{"formula": "Al3Ti film grown by thermal ALD from sequential Ti(CH3)Cl3 and Al(C2H5)3 exposures, in that order, on Al-terminated Al3Ti(110)", "case": "doses: 10 Pa for 2 s then 100 Pa for 10 s, with 5 s purges", "xc": "a mean-field microkinetic model on r2SCAN+rVV10//rev-vdW-DF2 (worse than guessing on published processes)", "remark": "this model missed its lab check; the model has no sink for the precursor's carbon, so any that stays limits growth; saturation is unsure, as dense layers rebuild the surface; no growth of Al3Ti, with solid TiC favoured; that may be false, as this functional puts deposition too far uphill; not yet steady", "net number of Al atoms deposited per unit area per cycle at 100 °C [atoms/nm²]": 0.00, "net number of Ti atoms deposited per unit area per cycle at 100 °C [atoms/nm²]": 0.021}
{"formula": "thermal ALD of RuAl on Al-terminated RuAl(100) from Ru(EtCp)2, then Al(N(CH3)2)3, then H2", "case": "doses: 10 Pa for 2 s then 100 Pa for 10 s then 100 Pa for 10 s, with 5 s purges", "xc": "a mean-field microkinetic model on rev-vdW-DF2 (worse than guessing on published processes)", "remark": "this model missed its lab check; depends on steps whose barriers are unknown; the model has no sink for the precursor's carbon, so any that stays limits growth; the cycles deposit an excess of the co-reactant's metal, with solid C favoured", "net number of Al atoms deposited per unit area per cycle at 400 °C [atoms/nm²]": 470, "net number of Ru atoms deposited per unit area per cycle at 400 °C [atoms/nm²]": 0.00}
{"formula": "thermal ALD of CuAl2 on Al-terminated θ-CuAl2(001) from Cu(hfac)(vtms), then AlH3(N(CH3)3)", "case": "doses: 10 Pa for 2 s then 100 Pa for 10 s, with 5 s purges, hfac: hexafluoroacetylacetonate, vtms: vinyltrimethylsilane, SiC5H12", "xc": "a mean-field microkinetic model on RPBE//rev-vdW-DF2 (worse than guessing on published processes)", "remark": "this model missed its lab check; the model has no sink for the precursor's carbon, so any that stays limits growth; some by-products' volatility is assumed; saturation is unsure, as dense layers rebuild the surface; the cycles deposit an excess of the co-reactant's metal, with solid C favoured; the co-reactant alone keeps depositing its own metal", "net number of Al atoms deposited per unit area per cycle at 100 °C [atoms/nm²]": 16000, "net number of Cu atoms deposited per unit area per cycle at 100 °C [atoms/nm²]": 0.00}
{"formula": "thermal ALD of IrAl on Al/Ir-terminated IrAl(110) using IrH(PF3)4 and then Al(CH3)3", "case": "doses: 10 Pa for 2 s then 100 Pa for 10 s, with 5 s purges", "xc": "a mean-field microkinetic model on optB88-vdW//rev-vdW-DF2 (worse than guessing on published processes)", "remark": "this model missed its lab check; growth from the precursor alone may be false; saturation is unsure, as dense layers rebuild the surface; no growth of IrAl, with solid C favoured; that may be false, as this functional puts deposition too far uphill", "net number of Al atoms deposited per unit area per cycle at 100 °C [atoms/nm²]": 0.00, "net number of Ir atoms deposited per unit area per cycle at 100 °C [atoms/nm²]": 0.00, "net number of Al atoms deposited per unit area per cycle at 200 °C [atoms/nm²]": 0.00, "net number of Ir atoms deposited per unit area per cycle at 200 °C [atoms/nm²]": 0.00}
{"formula": "CoAl film growth from Co(CO)3(NO)–AlH3(N(CH3)3) thermal ALD cycles on CoAl(110) terminated by both aluminum and cobalt", "case": "doses: 10 Pa for 2 s then 100 Pa for 10 s, with 5 s purges", "xc": "a mean-field microkinetic model on RPBE//rev-vdW-DF2 (worse than guessing on published processes)", "remark": "this model missed its lab check; growth from the precursor alone may be false; the model has no sink for the precursor's carbon, so any that stays limits growth; saturation is unsure, as dense layers rebuild the surface; growth, off the film's composition, with solid AlN favoured; the co-reactant alone keeps depositing its own metal; not yet steady", "net number of Al atoms deposited per unit area per cycle at 100 °C [atoms/nm²]": 0.075, "net number of Co atoms deposited per unit area per cycle at 100 °C [atoms/nm²]": 0.41}
{"formula": "thermal ALD of RhAl on Al/Rh-terminated RhAl(110) from [RhCl(PF3)2]2, then Al(C2H5)3", "case": "doses: 10 Pa for 2 s then 100 Pa for 10 s, with 5 s purges", "xc": "a mean-field microkinetic model on r2SCAN+rVV10//rev-vdW-DF2 (worse than guessing on published processes)", "remark": "this model missed its lab check; growth from the precursor alone may be false; self-limited growth, off the film's composition, with solid Rh2P favoured; the cycles swing, perhaps falsely, and their mean is taken", "net number of Al atoms deposited per unit area per cycle at 100 °C [atoms/nm²]": 1.1, "net number of Rh atoms deposited per unit area per cycle at 100 °C [atoms/nm²]": 6.2}
{"formula": "thermal ALD of NiAl on Al/Ni-terminated NiAl(110) from NiCp(NO), then Al(CH3)3, then H2", "case": "doses: 10 Pa for 2 s then 100 Pa for 10 s then 100 Pa for 10 s, with 5 s purges", "xc": "a mean-field microkinetic model on optB88-vdW//rev-vdW-DF2 (worse than guessing on published processes)", "remark": "this model missed its lab check; the model has no sink for the precursor's carbon, so any that stays limits growth; saturation is unsure, as dense layers rebuild the surface; no growth of NiAl, with solid Al2O3 favoured; that may be false, as this functional puts deposition too far uphill; not yet steady", "net number of Al atoms deposited per unit area per cycle at 400 °C [atoms/nm²]": 0.25, "net number of Ni atoms deposited per unit area per cycle at 400 °C [atoms/nm²]": 0.00}
{"formula": "thermal atomic layer deposition of TiAl on the Al-terminated (110) surface of γ-TiAl by sequential exposure to TiF4 and Al(CH3)3", "case": "doses: 10 Pa for 2 s then 100 Pa for 10 s, with 5 s purges", "xc": "a mean-field microkinetic model on RPBE//rev-vdW-DF2 (worse than guessing on published processes)", "remark": "this model missed its lab check; saturation is unsure, as dense layers rebuild the surface; etching, with solid TiC favoured; that may be false, as this functional puts deposition too far uphill; the amount may depend on the film's assumed reach; the co-reactant alone keeps depositing its own metal; not yet steady; etching may be this functional's error", "net number of Al atoms deposited per unit area per cycle at 300 °C [atoms/nm²]": -0.36, "net number of Ti atoms deposited per unit area per cycle at 300 °C [atoms/nm²]": -0.36}
{"formula": "thermal ALD of Al3Sc on Al/Sc-terminated Al3Sc(111) from Sc(N(CH3)2)3, then AlCl3, then H2", "case": "doses: 10 Pa for 2 s then 100 Pa for 10 s then 100 Pa for 10 s, with 5 s purges", "xc": "a mean-field microkinetic model on r2SCAN+rVV10//rev-vdW-DF2 (worse than guessing on published processes)", "remark": "this model missed its lab check; growth from the precursor alone may be false; the model has no sink for the precursor's carbon, so any that stays limits growth; saturation is unsure, as dense layers rebuild the surface; no growth of Al3Sc, with solid ScN favoured; that may be false, as this functional puts deposition too far uphill", "net number of Al atoms deposited per unit area per cycle at 200 °C [atoms/nm²]": 0.00, "net number of Sc atoms deposited per unit area per cycle at 200 °C [atoms/nm²]": 0.00}
{"formula": "thermal ALD of Al3Ta on Al-terminated Al3Ta(110) using Ta(CH3O)5 followed by AlH3(N(CH3)3)", "case": "doses: 10 Pa for 2 s then 100 Pa for 10 s, with 5 s purges", "xc": "a mean-field microkinetic model on RPBE//rev-vdW-DF2 (worse than guessing on published processes)", "remark": "this model missed its lab check; the model has no sink for the precursor's carbon, so any that stays limits growth; some by-products' volatility is assumed; saturation is unsure, as dense layers rebuild the surface; the cycles deposit an excess of the co-reactant's metal, with solid Al2O3 favoured; the co-reactant alone keeps depositing its own metal", "net number of Al atoms deposited per unit area per cycle at 300 °C [atoms/nm²]": 3500, "net number of Ta atoms deposited per unit area per cycle at 300 °C [atoms/nm²]": 0.012}